Computed values

triclinic SrCaMg4Al4N8 (#1) / LDA (remark: doubtful: it includes the strain energy of another functional's geometry) / CaMg2Al2N4–SrMg2Al2N4 mixing energy (Cm endmembers as reference): 3.449 meV atom⁻¹